We ran r2SCAN+rVV10 with HSE06 band edges on Sn on In's site in AgInTe2 (I-42d) and found that its emission linewidth at 300 K for hole capture by the 0 charge state is 0.24 eV. We ran HSE on a (110)-oriented surface of Ba1 F4 O1 V1 (Fdd2) (terminated by OF over F, from the bulk band edges) and found that its valence band maximum below the vacuum level is 7.47 eV. We ran HSE on a (11-20)-oriented surface of cobalt metastannate (R3c) (terminated by O over O and O, from the bulk band edges) and found that its conduction band minimum below the vacuum level is 5.26 eV. When S on O's site in Sc2(SeO3)3 (P63/m) (site 12i at 0.17 0.75 0.58) is calculated with r2SCAN with HSE06 band edges (remark: further charges may be stable), the spectral width of the emission at T = 300 K (e⁻ capture, initial q = +2) is 0.82 eV. We ran r2SCAN+rVV10 on a (001)-oriented surface of Bi1 Cs1 Ge1 S4 (P2₁/c) (terminated by Cs over S) and found that its direction-averaged surface stress (tensile positive) is 0.1 N/m. We ran r²SCAN on a (001)-oriented surface of paraelectric tin hypothiodiphosphate (terminated by S over Sn) and found that its direction-averaged surface stress (tensile positive) is 0.2 N/m. We ran HSE on F migration by the interstitial mechanism in HfSiO4 (I41/amd) (zircon-type, charge +1) and found that its barrier to migration in the [1 0 0] direction is 2.27 eV. We ran r2SCAN+rVV10 with HSE06 band edges on neodymium substituting for copper in BaCu₂GeSe₄ (P3₁21) (remark: further charges may be stable; 4f levels left out) and found that its (2+/0) level relative to the valence band maximum is 0.87 eV, its (2+/0) level's depth below the conduction band minimum is 0.80 eV, its (0/2-) level relative to the valence band maximum is 1.53 eV and its (0/2-) level's depth below the conduction band minimum is 0.14 eV. When Fᵢ in F6 Pd1 Zn1 (R-3) is calculated with r2SCAN with HSE06 band edges, the emission linewidth at 300 K for hole capture by the -1 charge state is 0.57 eV. When orthorhombic perovskite scandium aluminate is calculated with r2SCAN with HSE06 band edges, the Fermi-level limit for hole doping measured upward from the top of the valence band is 0.73 eV and the n-type Fermi-level limit below the conduction band edge is 1.07 eV. When Cl_O in Dy1 O2 Rb1 (R-3m) is calculated with HSE (remark: 4f levels left out), the (1+/0) level relative to the valence band maximum is 5.04 eV and the (1+/0) level's depth below the conduction band minimum is 0.04 eV. When a (001)-oriented surface of Ba5 Hf4 S13 (I4/mmm) (terminated by S over Ba) is calculated with r2SCAN+rVV10, the surface relaxation Δz of the outer S atoms (relative to the slab center, outward positive) is 0.01 angstrom. When As_S in Ba3 Cs2 Cu2 S10 Sb2 (C2/m) (Wyckoff site 8j, x = 0.06, y = 0.14, z = 0.74, optimal growth conditions for forming the defect) is calculated with r2SCAN+rVV10 with HSE06 band edges (remark: further charges may be stable), the formation energy in the +1 charge state with the Fermi level at the valence band maximum is 0.47 eV, the formation energy in the 0 charge state with the Fermi level at the valence band maximum is 1.08 eV and the formation energy in the -1 charge state with the Fermi level at the valence band maximum is 2.37 eV. When the (103) surface of ErCu2Si2 (I4/mmm) (ending in Cu over Si) is calculated with r²SCAN, the direction-averaged surface stress (tensile positive) is 0.6 N/m. When the C_B-Si_B associate in boron nitride (F-43m) is calculated with HSE (remark: at or just beyond a band edge in HSE06), the (0/1-) level relative to the valence band maximum is 5.82 eV and the (0/1-) level's depth below the conduction band minimum is -0.02 eV. When the (10-10) surface of BaMg2FeH8 (P-3m1) (ending in MgH2 over 2 H, from the bulk band edges) is calculated with HSE, the valence band maximum below the vacuum level is 5.29 eV.